We ran PBEsol ΔSCF on r2SCAN+rVV10 geometries on a surface Ir atom (bonded to 9 Ir, and to Cl of the adsorbate; level with the adsorbate-free surface's top heavy atom; one of 6 alike) beside reacted PCl3 (split into ClP (on Ir) and 2 × Cl (on Ir)) on bare Ir(111) (coverage 0.98 per nm²) (remark: its lab check passed, but had no case like this; other products may be lower) and found that its E_B(Ir 4f7/2) (E_F = 0, calibrated to one experimental line) is 60.52 eV and its Ir 4f7/2 CLS relative to the substrate component is -0.29 eV.